First-principles data

| compound | symmetry | system | experimental value | method | result |
|---|---|---|---|---|---|
| orthorhombic Si3CSn2 | Imm2, #44 | +0.75% (100) biaxial strain | - | r2SCAN meta-GGA | lattice constant a 3.783 Å; lattice constant b 3.943 Å; lattice constant c 16.77 Å; density 4.430 g/cm³; mean distance to the nearest neighbour 2.322 Å; shortest distance from C to its first shell of neighbours 2.105 Å |
| tetragonal gallium(III) sulfide (Ga2S3) | I4_1md, #109 | - | Ga2S3 (Cc): density = 3.6 g/cm³ | r2SCAN meta-GGA | lattice constant a 6.778 Å; lattice constant c 10.64 Å; density 3.201 g/cm³ |
| trigonal Cd2HgS2Te | P3m1, #156 | - | - | DFT (PBEsol) | lattice constant a 4.287 Å; lattice constant c 10.53 Å; density 6.115 g/cm³; mean distance to the nearest neighbour 2.570 Å |
| tetragonal MgCu2GeSe4 | I-42m, #121 | uniaxially strained by +3% along [001] | - | r2SCAN meta-GGA | lattice constant a 5.658 Å; lattice constant c 11.39 Å; density 4.917 g/cm³; mean distance to the nearest neighbour 2.435 Å; shortest distance from Cu to its first shell of neighbours 2.416 Å; longest distance from Cu to its first shell of neighbours 2.416 Å |